Computed values

Within HSE06, tetragonal Pt2RuNb (space group P4/mmm, #123) (remark: without LO-TO splitting) is found to have a highest optical phonon frequency at Γ of 215 cm^-1.
rhombohedral AlGa3PAs3 (space group R3m, #160) ((11-20)-plane biaxial strain: +2.4%, cell clamped out of plane) was studied in PET-OMAD-S (machine-learned potential) (remark: without LO-TO splitting), where its highest optical phonon frequency at Γ equals 349 cm^-1.